| formula | space group | functional | lowest photon energy with direct absorption coefficient α_dir ≥ 1 μm⁻¹ [eV] | calculated absorption onset energy minus bandgap [eV] | lowest photon energy with direct absorption coefficient α_dir ≥ 10 μm⁻¹ [eV] | linear absorption coefficient (direct transitions, 589 nm) [per μm] | limiting efficiency of a 0.5-micrometre-thick solar cell based on the direct absorption spectrum [%] |
|---|---|---|---|---|---|---|---|
| CaCd₃Cl₈ | No. 166 | r²SCAN+rVV10 shifted to the HSE06 gap | 5.20 | 0.19 | 6.00 | 0.00 | 0.0 |
| Sr₂CePtO₆ | No. 14 | r²SCAN shifted to the HSE06 gap | 3.53 | 0.35 | 3.62 | 0.00 | 1.4 |
| HfTiO₄ | No. 2 | r²SCAN shifted to the HSE06 gap | 5.05 | 0.13 | 5.25 | 0.00 | 0.0 |
| MnVF₅ | No. 15 | r²SCAN+U shifted to the HSE06 gap | 4.56 | 1.11 | 5.63 | 0.00 | 0.3 |
| Pb₃In₂Cl₈ | No. 12 | r²SCAN+rVV10 shifted to the HSE06 gap | 2.92 | 0.08 | 3.61 | 0.00 | 5.1 |
| CsNa(BF₄)₂ | No. 148 | r²SCAN shifted to the HSE06 gap | 10.90 | 0.69 | 11.34 | 0.00 | 0.0 |
| K₂CaMnBr₆ | No. 148 | r²SCAN+U+rVV10 shifted to the HSE06 gap | 5.27 | 0.08 | 5.71 | 0.00 | 0.0 |
| FrAl(SO4)2 | P-3 | r²SCAN shifted to the HSE06 gap | 8.52 | 1.13 | 9.52 | 0.00 | 0.0 |
| Li4Ge3SiO10 | P1 | r²SCAN shifted to the HSE06 gap | 5.94 | 0.15 | 6.94 | 0.00 | 0.0 |
| LiFeF5 | C2/c | r²SCAN+U shifted to the HSE06 gap | 3.39 | 0.20 | 4.23 | 0.00 | 1.3 |
| C₉H₁₅CoNO₇P₂ | No. 9 | r²SCAN+rVV10 shifted to the HSE06 gap | 5.77 | 0.74 | 7.90 | 0.00 | 0.0 |
| RbPbBr₃ | No. 63 | r²SCAN+rVV10 shifted to the HSE06 gap | 3.70 | 0.15 | 4.02 | 0.00 | 0.5 |
| Cs₂NbF₇ | No. 15 | r²SCAN shifted to the HSE06 gap | 7.05 | 0.32 | 7.56 | 0.00 | 0.0 |
| Na2Tl3I3Br2 | I4/mmm | r²SCAN+rVV10 shifted to the HSE06 gap | 3.04 | 0.12 | 3.82 | 0.00 | 3.8 |
| MgTi₂O₅ | No. 36 | r²SCAN shifted to the HSE06 gap | 4.60 | 0.11 | 4.85 | 0.00 | 0.0 |
| C₁₂H₁₂BIN₂O₃ | No. 2 | r²SCAN+rVV10 shifted to the HSE06 gap | 3.72 | 0.17 | 4.60 | 0.00 | 0.6 |